Calculated properties

Calculations on the gas-phase dissociative ionization e⁻ + Nb(NtBu)(OH)2 → Nb(OH)2⁺ + NtBu + 2 e⁻ with r2SCAN-D4//ωB97X-D3(BJ) (remark: not checked against measurements) yield a thermochemical threshold at 0 K of 12.41 eV.
With CCSD(T)//ωB97X-D3(BJ), we obtain for the gas-phase dissociative electron attachment e⁻ + GeH(OMe) → Ge(OMe) + H⁻ (remark: not checked against measurements) a thermochemical threshold at 0 K of 2.21 eV.
Calculations on the gas-phase dissociative electron attachment e⁻ + Ru(allyl)I(CO)2 → RuI(CO)2⁻ + allyl with PBE0-D3(BJ)//ωB97X-D3(BJ) (remark: not checked against measurements) yield a thermochemical threshold at 0 K of -0.29 eV.
Calculations on the gas-phase electron-impact dissociative ionization e + WH2F4 → WH2F3⁺ + F + 2e with PBE0-D3(BJ)//ωB97X-D3(BJ) (remark: not checked against measurements) yield a thermochemical threshold at 0 K of 13.35 eV.
With B2GP-PLYP-D3(BJ)//ωB97X-D3(BJ), we obtain for the gas-phase dissociative ionization e⁻ + SnMe2(NMe2) → SnMe2⁺ + NMe2 + 2 e⁻ (remark: not checked against measurements) a thermochemical threshold at 0 K of 9.25 eV.
Calculations on the electron-impact fragmentation of InH3(OH2) gas into the cation InH2(OH2)⁺ and the atomic anion H⁻ with r2SCAN-D4//ωB97X-D3(BJ) (remark: not checked against measurements) yield a thermochemical threshold at 0 K of 8.20 eV.
Calculations on the gas-phase dissociative electron attachment e⁻ + TeMe(NCO) → TeMe + NCO⁻ with ωB97M-V//ωB97X-D3(BJ) (remark: not checked against measurements) yield a thermochemical threshold at 0 K of -0.98 eV.
With PBE0-D3(BJ)//ωB97X-D3(BJ), we obtain for IrCl(CO)⁻ formation through loss of neutral CO in DEA to gaseous IrCl(CO)2 (remark: not checked against measurements) a thermochemical threshold at 0 K of -0.48 eV.
With B2GP-PLYP-D3(BJ)//ωB97X-D3(BJ), we obtain for the dissociative attachment of a free electron to IrCl2Br2 (gas phase, products IrClBr2⁻ and Cl) (remark: not checked against measurements; a ground state's spin is unsure) a thermochemical threshold at 0 K of -0.97 eV.
With PBE0-D3(BJ)//ωB97X-D3(BJ), we obtain for the gas-phase ion-pair formation e⁻ + PhEt → CH2Ph⁺ + CH3⁻ + e⁻ (parent molecule: ethylbenzene) (remark: not checked against measurements) a thermochemical threshold at 0 K of 10.54 eV.
Calculations on the dissociative attachment of a free electron to NbOCl3 (gas phase, products NbCl3⁻ and O) with CCSD(T)//ωB97X-D3(BJ) (remark: not checked against measurements; a large triples correction) yield a thermochemical threshold at 0 K of 5.54 eV.
With r2SCAN-D4//ωB97X-D3(BJ), we obtain for the gas-phase dissociative ionization e⁻ + ZrCl3(NEtMe) → ZrCl2(NEtMe)⁺ (rearranged) + Cl + 2 e⁻ (remark: not checked against measurements) a thermochemical threshold at 0 K of 11.58 eV.
Calculations on the gas-phase dissociative electron attachment e⁻ + Zn(allyl)Cl → Zn(allyl)⁻ + Cl with CCSD(T)//ωB97X-D3(BJ) (remark: not checked against measurements) yield a thermochemical threshold at 0 K of 3.42 eV.
With ωB97M-V//ωB97X-D3(BJ), we obtain for the gas-phase electron-impact dissociative ionization e + SbClBr → SbCl⁺ + Br + 2e (remark: not checked against measurements) a thermochemical threshold at 0 K of 10.97 eV.
With PBE0-D3(BJ)//ωB97X-D3(BJ), we obtain for the gas-phase electron-impact dissociative ionization e + TiClBr3 → TiBr3⁺ + Cl + 2e (remark: not checked against measurements) a thermochemical threshold at 0 K of 12.49 eV.
Calculations on C2F3⁻ formation through loss of neutral CF2 in DEA to gaseous CF2CFCF2 (parent molecule: pentafluoroallyl radical) with PBE0-D3(BJ)//ωB97X-D3(BJ) (remark: not checked against measurements) yield a thermochemical threshold at 0 K of 1.44 eV.